{"compound": "4H-SiC", "space_group": "P63mc", "system": "interstitial Na, 4H polytype, charge +1", "method": "DFT-r2SCAN", "Na-C bond length (3 nearest C atoms) [Å]": 2.09, "Na–C bond-stretching stiffness for each of the 3 C atoms closest to Na [eV/Å²]": 7.9, "Na-Si bond length (3 nearest Si atoms) [Å]": 2.18, "Na–Si bond-stretching stiffness for each of the 3 Si atoms closest to Na [eV/Å²]": 10.2, "interatomic distance r between Na and its 4th–6th closest C atoms [Å]": 2.37, "k_stretch(Na–C) for the 4th–6th nearest C [eV/Å²]": 1.9}
{"compound": "the reaction Rh(cod)(Cp)* → Rh(cod)* + (Cp)* on Rh(211)", "system": "cod: 1,5-cyclooctadiene", "method": "harmonic transition-state theory on rev-vdW-DF2", "remark": "this method missed its lab check on barriers", "log10(k_f/s⁻¹) at 200 °C": 10.9, "log10(k_f/s⁻¹) at 300 °C": 11.3, "log10(k_f/s⁻¹) at 400 °C": 11.6, "common logarithm of the rate constant of the back reaction in s⁻¹ per site, at 300 °C and unit coverages": -3.4, "log10 of the reactive sticking coefficient at 300 °C": 0.0}
{"compound": "Cu(Ag) Σ11 (332)/[1-10] symmetric tilt grain boundary, fcc Cu host with Ag at the boundary", "system": "one Cu atom replaced by solute per 1.20 nm² of GB, 3.3 Å from the boundary plane", "method": "DFT-r2SCAN", "remark": "this method missed its lab check", "E_seg vs. substitutional solute in bulk Cu (E_seg < 0: segregation favored) [eV]": -0.08}
{"compound": "low-density a-InGaZnO4 model with ρ = 5.24 g·cm⁻³", "system": "pristine structure from quench run 2", "method": "r2SCAN ΔSCF", "remark": "such values missed their lab check; a learned potential made the glass", "change in the mean O 1s − In 3d binding energy difference relative to crystalline In2O3 [eV]": 0.16, "shift of the average ΔBE (O 1s − Ga 2p) from its value in crystalline β-Ga2O3 [eV]": -0.27, "change in the mean O 1s − Zn 2p binding energy difference relative to crystalline ZnO [eV]": -0.30}
{"compound": "neutral Ni atom interacting with a neutral Au atom in vacuum", "system": "lowest electronic state found, unrestricted calculation", "method": "scalar-relativistic r2SCAN", "expectation value of S² at a separation of 0.8 Å": 0.77, "expectation value of S² at a separation of 0.9 Å": 0.77, "expectation value of S² at a separation of 1 Å": 0.78, "expectation value of S² at a separation of 1.1 Å": 0.81, "expectation value of S² at a separation of 1.2 Å": 0.83, "expectation value of S² at a separation of 1.3 Å": 0.78}
{"compound": "amorphous Ga-Zn oxide (Ga:Zn = 1:2)", "system": "O atom (bonded to 1 Ga and 2 Zn; 2.76 Å from the defect) at interstitial H (charge -1; as H on metal; nearest metals Zn at 1.7 Å, Zn at 1.7 Å, Zn at 2.8 Å, Ga at 2.8 Å and Zn at 3.1 Å)", "method": "DFT-r2SCAN", "remark": "not checked against measurements; a learned potential made the glass; usually not the lowest form at this charge; without the cell's charged background, about 0.2 eV higher per unit of positive charge; with the core hole its sign may differ", "initial-state contribution to the O 1s binding energy shift from the average over O atoms in the defect-free film [eV]": -0.55, "initial-state contribution to the O 1s binding energy shift, referenced to the same atom with no defect present [eV]": -0.38}
{"compound": "CH2C(C)O* on Ru(0001)", "method": "rev-vdW-DF2", "net atoms-in-molecules (AIM) charge of the adsorbate [e]": -0.98, "work function shift on adsorption at 1 adsorbate per 1.02 nm² [eV]": -0.11, "ω_max of the adsorbate (harmonic) [cm^-1]": 3118}
{"compound": "bare CoSi2(111) slab whose topmost trilayer is Si–Co–Si", "system": "reacted SiH3(NiPr2) (split into C6H16NSi (on Co and Si) and H (on Co and Si)), θ = 0.91 nm⁻²", "method": "r2SCAN on r2SCAN+rVV10 geometries", "remark": "other products may be lower", "post-adsorption work function φ [eV]": 4.09}
{"compound": "entrance-channel complex of the gas-phase WF6 + H → WF5 + HF abstraction", "system": "spin doublet", "method": "r2SCAN-D4//ωB97X-D3(BJ)", "remark": "not checked against measurements; strong spin-orbit coupling is left out", "ΔH_298 with respect to the isolated reactants [kJ/mol]": 0.1}
{"compound": "dried amorphous SiO2, with strained, exposed Si and 1.4 free OH per nm²", "system": "C atom (bonded to 3 H and C; C-C 1.48 Å) of intact adsorbed acetone, coverage 0.69 per nm²", "method": "PBEsol ΔSCF on r2SCAN+rVV10 geometries", "remark": "not checked against measurements; one small patch, and a learned potential made the glass; the surface is metastable, as it has a lower form; at best metastable, as a reacted form is lower; less sure, as electrons probably drifted into a level that the hole pulls down", "core-level C 1s binding-energy shift (relative to C bonded to 3 H and C in gaseous acetone) [eV]": 1.33}
{"compound": "*SiH3F → *SiH2F + *H on the Co/Si-terminated CoSi(100) facet", "method": "RPBE//rev-vdW-DF2", "remark": "it probably has a faster way to split", "transition-state energy relative to the adsorbed reactant [eV]": 0.21, "apparent activation energy relative to the gas-phase reactant [eV]": -0.42}
{"compound": "the gas-phase dissociation RhCl2 → RhCl + Cl", "method": "CCSD(T)//ωB97X-D3(BJ)", "remark": "not checked against measurements", "dissociation energy at 0 K [eV]": 3.18}
{"compound": "disordered RuO2 layer on Ru(0001), with 3.8 OH per nm² (a model of ruthenium's native oxide)", "system": "reaction MoOF4 → MoOF3* + F*, 1.57 nm² cell", "method": "optB88-vdW//r2SCAN+rVV10", "remark": "r2SCAN+rVV10 missed its lab check on barriers; a structure isn't fully relaxed; its electronic state is in doubt; one patch of a glass that a learned potential made", "E_TS relative to the separated reactants [eV]": -0.89}
{"compound": "Ir", "space_group": "Fm-3m, cubic", "system": "substitutional F", "method": "DFT-PBEsol", "remark": "not checked against measurements; may not be converged with the cell's size", "ΔE_f relative to the most stable F site [eV]": 0.00}
{"compound": "zinc blende InP", "system": "As atom occupying an In lattice site, electrically neutral", "method": "DFT-PBEsol", "remark": "from a small supercell, whose images affect the defect strongly", "As-P bond length (4 nearest P atoms) [Å]": 2.52, "As–P bond-stretching stiffness for each of the 4 P atoms closest to As [eV/Å²]": 3.2}
{"compound": "interstitial H in a non-crystalline In-Ga-Zn mixed oxide (In:Ga:Zn = 10:1:1 by moles of metal)", "system": "E_F at the CBM, referenced to ½H2", "method": "HSE06 (relaxed in HSE06)", "remark": "a learned potential made the glass; not checked against measurements", "standard deviation of the formation energy over sites, charge state +1 [eV]": 0.25, "σ(E_form) over sites (q = -1, hydride only at q = -1) [eV]": 0.38}
{"compound": "non-crystalline Al2O3 with 7.2 surface OH groups per square nanometer", "system": "reaction SiHCl3 → SiHCl2* + Cl*, 1.11 nm² supercell, gas pressure 10 Pa", "method": "transition-state theory on optB88-vdW//r2SCAN+rVV10", "remark": "r2SCAN+rVV10 missed its lab check on sticking probabilities; includes a surface proton's move; one patch of a glass that a learned potential made; other bonds change too; the slab has a lower form; with estimated vibrations", "decadic logarithm of the rate coefficient in s⁻¹ for reaction out of the adsorbed state at 250 °C": 10.6}
{"compound": "CNH2 on the Al/Ir-terminated (110) surface of IrAl", "method": "rev-vdW-DF2", "remark": "this method missed its lab check", "formation energy referenced to gas-phase CH4, NH3 and H2 [eV]": 0.99}
{"compound": "Si", "space_group": "Fd-3m, cubic", "system": "ordered alloy formed by replacing 1 out of every 2 Si atoms with Ge, SiGe (F-43m), uncharged cell, pure shear stress on (111) along [11-2], other stresses zero", "method": "DFT-r2SCAN", "shear force per unit deformed area at 21% shear strain [GPa]": 7.35, "shear force per unit deformed area at 24.5% shear strain [GPa]": 7.60, "shear force per unit deformed area at 28% shear strain [GPa]": 7.80, "shear force per unit deformed area at 31.5% shear strain [GPa]": 8.03, "shear force per unit deformed area at 35% shear strain [GPa]": 7.93, "shear force per unit deformed area at 38.5% shear strain [GPa]": 7.60}
{"compound": "clean (-111)-oriented monoclinic ZrO2 surface", "system": "O atom (bonded to C, and to Zr of the surface; accepting an H bond from O) of intact adsorbed acetylacetone (enol), θ = 0.75 nm⁻²", "method": "PBEsol ΔSCF on r2SCAN+rVV10 geometries", "remark": "its lab check passed, but had no case like this; at best metastable, as a reacted form is lower", "O 1s core ionization energy (relative to the vacuum level of the surface with no adsorbate, calibrated using one experimental peak) [eV]": 536.09, "binding energy offset of the oxygen 1s photoemission peak from the substrate's own peak [eV]": 0.75}
{"compound": "a free-standing (001) film of 6 cation layers cut from polar orthorhombic (Pca21) HfO2", "system": "polar axis c, with 1 HCl taken up on each face per 26 Å² cell, faces named by its polarization as cut", "method": "PBEsol on r2SCAN+rVV10 geometries", "remark": "not checked against measurements; the film left that phase as it relaxed, and what it became depends on the search; sensitive to the arrangement of H", "electron potential energy in vacuum outside the positive polar surface minus that outside the negative one [eV]": 0.55}
{"compound": "surface reaction SiH2Cl2* → SiHCl2* + H* on the Si-terminated MnP-type RhSi(011) surface (axes b < a < c)", "method": "rev-vdW-DF2", "remark": "this method missed its lab check; the top lies below the separated reactants or products", "transition-state energy relative to the adsorbed reactant [eV]": -0.01, "apparent activation energy relative to the gas-phase reactant [eV]": -0.48}
{"compound": "dissociation step *CH2CCH → *CH2C + *CH on the (0001) facet of Co", "method": "optB88-vdW//rev-vdW-DF2", "remark": "the same calculation in rev-vdW-DF2 missed its lab check", "transition-state energy relative to the adsorbed reactant [eV]": 1.03}
{"compound": "ferroelectric o-phase (Pca21) Hf0.5Zr0.5O2 (001) layer between two grounded Mo (110) contacts", "system": "film: ordered alloy of 8 cation planes, electrodes: bcc Mo strained to the film, interfaces: abrupt, single domain, P reference: cubic fluorite, added O at top interface: 1/6 per outermost cation, P direction: toward top interface", "method": "TASK on r2SCAN+rVV10 geometries", "remark": "not checked against measurements", "top-contact Schottky barrier for electrons minus that of the stoichiometric contact [eV]": 0.13}